DFT results

When Sr₂CaMgZn₂N₄ in Amm2, no. 38 is calculated with PET-OMAD-S (machine-learned potential) (remark: doubtful: the cell and its end members may not have kept one structure), the energy of mixing from SrCaZnN2 and SrMgZnN2 in the I4mm structure is 3.261 meV/atom.